| compound | space group | case | method | mean density of states in a window of roughly ±0.4 eV centred on E<sub>F</sub> [states/eV per atom] |
|---|---|---|---|---|
| ordered Si<sub>0.5</sub>Ge<sub>0.2</sub>Sn<sub>0.3</sub> | R3m | P<sub>Si</sub> (site 3 of 5), 6.67% P-doped | GGA-PBEsol | 0.152 |